According to HSE, RbInSbH (space group P3m1) has a calculated smallest direct gap of 1.262 eV. At the r²SCAN level, tetragonal Mn4CP (space group #97) (on the lattice of Mn4BC) shows a magnetic moment per atom of 0.6 μ_B/atom. At the PBE0 level, hexagonal LaCuO2 (space group #194) (+0.5% biaxial strain in the (0001) plane) shows a calculated smallest direct gap of 4.706 eV. According to MACE-MPA-0 (machine-learned potential), orthorhombic YWO4 (space group #65) has a lowest zone-centre optic mode frequency (negative when imaginary) of 91.15 cm-1. According to SCAN, rocksalt tin arsenide (space group #225) (at 2 GPa) has a DOS within ~0.2 eV of EF of 0.287 states/eV per atom and an average band velocity magnitude at EF of 16.22 10⁵ m/s. According to r²SCAN, trigonal SrCoO6I (space group #149) (remark: doubtful) has an average electron effective mass of 2.57 m₀. At the r²SCAN+rVV10 level, Fe5Sn (space group Cmmm) shows a magnetic moment per atom of 2.2 μ_B/atom. At the HSE level, monoclinic Zn3CdO2S2 (space group #5) (+1% biaxial strain in the (001) plane) shows a calculated bandgap energy of 2.1 eV. At the r²SCAN+D3(BJ)-ATM level, tetragonal Nb5Mo3 (space group #123) (-1% biaxial strain in the (100) plane) shows a cell volume per atom of 17 Å3/atom. At the HSE level, tetragonal ZnCd3Zr4Bi4 (space group #107) shows a DOS within ~0.4 eV of EF of 0.403 states/eV per atom. At the ωB97X level, Hg2SeTe (space group Pmm2) (on the lattice of Cd2SeTe) (remark: doubtful: the run may have ended in a false, metastable or unconverged electronic or spin state) shows a calculated smallest direct gap of 1.406 eV. At the GGA-PBEsol level, hexagonal La2GaAl2Ge (space group #187) (+1% biaxial strain in the (0001) plane) (remark: without LO-TO splitting) shows a highest phonon wavenumber at q = 0 (without LO–TO splitting) of 333 cm-1. At the B3LYP level, orthorhombic Sr4SiGeO8 (space group #22) (+1.5% shear strain between [100] and [001]) shows a calculated bandgap energy of 5.5 eV. According to r²SCAN, tetragonal Pd2PtAl (space group #123) has a cell volume per atom of 15 Å3/atom. At the r²SCAN level, cubic NbFe2In (space group #225) (+2% biaxial strain in the (110) plane) shows a total energy per atom referenced to zero strain of 13.21 meV per atom and an average in-plane stress (tensile positive) of 7.168 GPa. According to r²SCAN, tetragonal Fe3Al2Si (space group #123) has a magnetic moment per atom of 0.4 μ_B/atom.